Crystal & Symmetry & Functional & Shear modulus [GPa] & Young's modulus [GPa] & Poisson ratio & Density [g/cm³] & Hydrostatic bulk modulus [GPa] & Universal anisotropy index & expt. \\
\hline
BaAu$_{3}$Al$_{4}$ & P4/mmm & DFT-r2SCAN & 34.0 & 88.6 & 0.30 & 8.23 & 75.3 & 0.64 & - \\
La2Rh2In & P4/mbm & DFT-r2SCAN & 26.2 & 71.5 & 0.36 & 8.50 & 85.8 & 0.16 & - \\
Ca$_{2}$ScHfP$_{4}$ & P2/m & DFT-r2SCAN & 46.1 & 116 & 0.26 & 4.18 & 81.2 & 1.0 & - \\
Sc2CoPdC & P4/mmm & DFT-r2SCAN & 66.3 & 171 & 0.29 & 5.94 & 135 & 1.2 & - \\
Ag2Pd14Te9 & I4/m & DFT-r2SCAN & 34.8 & 93.8 & 0.35 & 9.71 & 104 & 0.11 & density = 9.9 g/cm³ (lukkulaisvaaraite, measured on synthetic sample) \\
MnAl$_{2}$Si & P6$_{3}$/mmc & DFT-r2SCAN & 85.1 & 210 & 0.23 & 4.17 & 131 & 0.22 & - \\
LaAsO$_{3}$ & P2$_{1}$/c & DFT-r2SCAN & 40.5 & 104 & 0.29 & 5.74 & 76.4 & 1.2 & - \\
LaScIr$_{4}$ & F$\bar{4}$3m & DFT-r2SCAN & 61.3 & 167 & 0.36 & 14.7 & 205 & 0.56 & - \\
Sc$_{3}$Cu$_{2}$Ge$_{4}$ & C2/m & DFT-r2SCAN & 56.4 & 143 & 0.27 & 5.99 & 103 & 0.84 & - \\
Zr$_{6}$RhZn & R$\bar{3}$ & DFT-r2SCAN & 33.3 & 90.3 & 0.36 & 7.25 & 103 & 1.6 & - \\
C$_{14}$H$_{28}$N$_{4}$O$_{18}$S$_{2}$V$_{2}$ & P$\bar{1}$ & r²SCAN+rVV10 & 10.7 & 27.9 & 0.31 & 1.99 & 22.6 & 1.3 & - \\
NaTl-type LiCd & Fd$\bar{3}$m & DFT-r2SCAN & 17.9 & 46.7 & 0.30 & 5.34 & 39.5 & 4.6 & - \\
YSbS$_{3}$ & P2$_{1}$/m & r²SCAN+rVV10 & 32.5 & 83.2 & 0.28 & 4.44 & 62.0 & 0.26 & - \\
C$_{6}$H$_{18}$B$_{3}$Cl$_{6}$N$_{3}$Si$_{3}$ & R3c & r²SCAN+rVV10 & 5.5 & 14.0 & 0.28 & 1.56 & 10.3 & 0.21 & - \\
La4Ge2Bi & I-42d & DFT-r2SCAN & 26.2 & 66.5 & 0.27 & 6.89 & 47.6 & 0.24 & - \\
Ni$_{7}$Rh$_{3}$ & C2/m & DFT-r2SCAN & 104 & 270 & 0.30 & 10.2 & 225 & 0.73 & - \\
CaMgPt$_{2}$Si$_{2}$ & P$\bar{3}$m1 & DFT-r2SCAN & 45.8 & 120 & 0.31 & 7.83 & 94.8 & 0.83 & - \\
YZr$_{2}$N$_{3}$ & I4/mmm & DFT-r2SCAN & 159 & 386 & 0.22 & 6.77 & 226 & 0.08 & - \\
ScHf$_{3}$Rh$_{12}$ & P4/mmm & DFT-r2SCAN & 115 & 297 & 0.28 & 12.6 & 230 & 0.56 & - \\
BaTeSe$_{3}$ & P2$_{1}$/c & r²SCAN+rVV10 & 14.9 & 38.4 & 0.29 & 5.53 & 30.6 & 0.92 & - \\
V$_{4}$W & R$\bar{3}$m & DFT-r2SCAN & 57.7 & 157 & 0.36 & 9.32 & 184 & 0.53 & - \\
BaMg2Ga4 & Immm & DFT-r2SCAN & 17.9 & 47.4 & 0.33 & 4.61 & 45.5 & 5.1 & - \\
TiNb2Ir & Ama2 & DFT-r2SCAN & 93.9 & 246 & 0.31 & 10.7 & 218 & 0.41 & - \\
RhIrZnAl & F$\bar{4}$3m & DFT-r2SCAN & 115 & 295 & 0.28 & 12.1 & 226 & 0.09 & - \\